YScIn2N4 [P2/m], -1.2% biaxial strain in the (001) plane by PET-OMat-S+D3(BJ) (machine-learned potential) -> strain energy 4.402 meV/atom, average in-plane stress (tensile positive) -4.694 GPa
Al$_{2}$TeSe$_{4}$ [I4/m], uniaxial strain ∥ [110]: -3%, transverse dimensions constant by PET-OMAD-S (machine-learned potential) -> strain energy 3.260 meV/atom, uniaxial stress σ (positive in tension) -1.500 GPa
ordered In$_{0.25}$Ga$_{0.75}$P$_{0.5}$Sb$_{0.5}$ [Pm], uniaxial strain ∥ [100]: -4.5%, transverse dimensions constant by HSEsol -> strain energy 24.02 meV/atom, uniaxial stress σ (positive in tension) -7.044 GPa
wurtzite ZnTe [P6$_{3}$mc], +2.4% [11$\bar{2}$0]/[0001] shear strain by MACE-MPA-0 (machine-learned potential) -> strain energy 0.956 meV/atom, shearing stress (τ) 0.425 GPa
LaIBr$_{2}$ [Cmc2$_{1}$], uniaxial [100] strain of -1% by CHGNet 0.3.0+D3(BJ) (machine-learned potential) (remark: doubtful: it relaxed to a cell whose proportions differ from the given one's by over 8%) -> strain energy 0.212 meV/atom, uniaxial stress σ (positive in tension) -0.207 GPa
BaAgAuF6 [C2], +6.75% shear strain between [001] and [010] by LDA -> strain energy 0.406 meV/atom, shearing stress (τ) 0.130 GPa
Tl$_{2}$PdCl$_{3}$Br [Amm2], uniaxial [001] strain of +1.6% by r2SCAN -> strain energy 0.403 meV/atom, uniaxial stress σ (positive in tension) 0.255 GPa
KRb3Pt2H4 [P-4m2], -2.4% uniaxial strain along [100], other dimensions held by AM05 -> strain energy 1.699 meV/atom, uniaxial stress σ (positive in tension) -0.780 GPa